According to r²SCAN, Pm6CdIn5 (Immm) has a volume of 28.2 Å³ per atom.

At the HSE level, ZnSiAsP (I2_12_12_1) shows a formation energy of -0.32 eV per atom.

At the r²SCAN level, HfZrN (P3m1) shows a bulk modulus of 166 GPa.

According to GGA-PBEsol, TiTa (P4/nmm) has a shear modulus of 45 GPa and a Young's modulus of 122 GPa.

According to r²SCAN, UMoC2 (Pnma) has a share of the positive part of the expansion at 300 K that modes with a negative Grüneisen parameter cancel, by r2SCAN of 0.00 % and a mean linear thermal expansion at 300 K in the full quasi-harmonic approximation by r2SCAN of 5.7 10⁻⁶/K. When UMoC2 (Pnma) is measured, the linear thermal expansion coefficient is 8.6 10⁻⁶/K (neutron diffraction).

At the r²SCAN level, CaCu9Ga4 (I4/mcm) shows a bulk modulus of 117 GPa.

According to r2SCAN+rVV10, a (11-2)-oriented Rh2In5 surface (C2/m) has a work function of 4.18 eV.

According to r2SCAN+U, BaMnTeO6 (P312) has a free path beyond which half of the heat is carried at 300 K by the Boltzmann equation in r2SCAN+U of 26.9 nm and a share of the heat-carrying phonons' scattering that is by four-phonon collisions at 300 K by the Boltzmann equation in r2SCAN+U of 6.0 %.